{"formula": "breakdown of CHC(CH)O already adsorbed on ruthenium (101̄5) into CHCO* and CH*", "xc": "optB88-vdW//rev-vdW-DF2", "remark": "the same calculation in rev-vdW-DF2 missed its lab check", "activation barrier from the adsorbed reactant [eV]": 1.00}
{"formula": "the reaction CH2CCHCCH* → CHCCHCCH* + H* on Mo(110)", "xc": "rev-vdW-DF2", "remark": "this method missed its lab check", "activation barrier from the adsorbed reactant [eV]": 0.23, "energy of the transition state relative to the gas-phase reactant [eV]": -5.77}